Computed values

4H-SiC (P63mc) with a substitutional V concentration of 3.0×10²¹/cm³ (6.25% of Si lattice sites), periodic array of neutral dopants, site beside 4 C (quasi-cubic), at the undoped r2SCAN lattice, no spin-orbit coupling
functional: TASK on r2SCAN geometries
remark: not checked against measurements
band centre of the lowest spin-majority V d band within the conduction band, measured from the valence band maximum: 3.24 eV
low-energy edge of the first majority-spin vanadium d level in the conduction band, referenced to the valence band top: 2.59 eV
top of the lowest majority-spin V d level in the conduction band above the valence band edge: 3.67 eV
occupation of the lowest majority-spin V d state in the CB: 0.0 %
fraction on V of the lowest V d level in the majority-spin conduction band: 63 %